DFT results

With r2SCAN meta-GGA, we obtain for Ag<sub>7</sub>Nb(SO<sub>4</sub>)<sub>6</sub> [#148] an average Ag Bader charge of 0.79 e, an average Nb Bader charge of 2.96 e, an average S Bader charge of 4.05 e and an average O Bader charge of -1.37 e.

Calculations on TiFe6Sn6 [P6/mmm] with r2SCAN meta-GGA yield an average Ti Bader charge of 1.19 e, an average Fe Bader charge of 0.03 e and an average Sn Bader charge of -0.22 e.

With r2SCAN meta-GGA, we obtain for BaRuPoO6 [P312] an average Ba Bader charge of 1.71 e, an average Ru Bader charge of 2.12 e, an average Po Bader charge of 2.64 e and an average O Bader charge of -1.08 e.

Calculations on orthorhombic YFO with r2SCAN+U yield an average Y Bader charge of 2.24 e, an average Fe Bader charge of 1.89 e and an average O Bader charge of -1.38 e.

Calculations on RaZnPH [#156] with r2SCAN meta-GGA yield an average Ra Bader charge of 1.41 e, an average Zn Bader charge of 0.53 e, an average P Bader charge of -1.34 e and an average H Bader charge of -0.60 e.

Calculations on tetragonal NdRbTe4 [P4/nbm] with r2SCAN+rVV10 yield an average Rb Bader charge of 0.79 e, an average Nd Bader charge of 1.71 e and an average Te Bader charge of -0.63 e.

Calculations on copper ruthenium oxide (CuRu<sub>2</sub>O<sub>6</sub>) [#136] with r2SCAN+U yield an average Cu Bader charge of 1.29 e, an average Ru Bader charge of 2.10 e and an average O Bader charge of -0.91 e.

With r2SCAN+rVV10, we obtain for intermetallic HgSn<sub>2</sub>Bi<sub>2</sub> [#12] an average Hg Bader charge of -0.29 e, an average Sn Bader charge of 0.16 e and an average Bi Bader charge of -0.01 e.